Formula; Symmetry; Case; Functional; Remark; Result
LaIrPF; P4/nmm; -; DFT-r2SCAN; -; "Ir NQCC (absolute value) 205 MHz; highest pure quadrupole resonance frequency of iridium 102 MHz"
Mg3WIr4; P4/mmm; -; DFT-r2SCAN; -; "EFG tensor eigenvalue V_zz for Ir 2.38 ×10²¹ V/m²; η_Q(Ir) 0.28; Ir NQCC (absolute value) 47.0 MHz; highest pure quadrupole resonance frequency of iridium 23.8 MHz"
Mn2ZnIn; P4/mmm; -; r²SCAN with spin–orbit coupling; -; "orbital magnetic moment of manganese with spins along c 0.009 μ_B; orbital contribution to the Mn magnetic moment with spins oriented along the a axis 0.009 μ_B"
BaZrO3; I4/mcm; Nb on Zr's site; r²SCAN with HSE06 band edges; further charges may be stable; "E(+1/0) - E_VBM 3.84 eV; E_CBM - E(+1/0) 0.86 eV"
C8H10FeO4; P-1; -; r²SCAN+rVV10 shifted to the HSE06 gap; -; "E_onset (direct absorption, α = 1/μm) 3.02 eV; E_onset (direct absorption, α = 10/μm) 3.02 eV; α_direct at λ = 589 nm 0.00 per μm; ideal solar cell efficiency for a 0.5 μm thick absorber with direct absorption only 1.8 %"
La2NiPt6B; R-3m; -; DFT-r2SCAN; -; "EFG tensor eigenvalue V_zz for Pt -25.0 ×10²¹ V/m²; η_Q(Pt) 0.22"
BaAu2Sn4; P42/mnm; -; DFT-r2SCAN; -; "EFG tensor eigenvalue V_zz for Ba 1.04 ×10²¹ V/m²; EFG tensor eigenvalue V_zz for Au 5.41 ×10²¹ V/m²; η_Q(Au) 0.33"
a-Hf–O (33.3 at.% Hf and 66.7 at.% O); -; Rh dopant on a Hf site (Rh_Hf); DFT-HSE06; "this method missed its lab check; a learned potential made the glass"; "σ of the vertical level E − E_V over sites, q = -2 → -3 0.30 eV; σ of the vertical level E − E_V over sites, q = -3 → -2 0.45 eV"
CaAuGa; Pnma; -; DFT-r2SCAN; -; "Au NQCC (absolute value) 256 MHz; highest pure quadrupole resonance frequency of gold 132 MHz"
MgIrAl5; P4/mmm; -; DFT-r2SCAN; -; "EFG tensor eigenvalue V_zz for Ir 14.8 ×10²¹ V/m²; η_Q(Ir) 0.00"
M'-type yttrium tantalate; -; Ta self-interstitial (Ta_i); r²SCAN with HSE06 band edges; -; "zero-phonon line (ZPL) for electron capture at q = +5 3.00 eV; relaxation energy E_rel (electron capture, initial charge +5) 0.96 eV; avg. phonon energy (e⁻ capture at q = +5) 60 meV; lower-bound estimate of the Huang–Rhys parameter S for electron trapping in charge state +5 16.0; classical barrier for electron capture by multiphonon emission at a center of charge +5 1.08 eV; peak emission energy E_em for electron capture at charge +5 (if radiative) 2.04 eV"
barium dititanate; Pnma; Nb dopant on a Ti site (Nb_Ti), 4c site at fractional coordinates (0.27, 0.25, 0.9), growth optimized for forming this defect; r²SCAN with HSE06 band edges; -; defect formation energy E^f for a mid-gap Fermi level -1.04 eV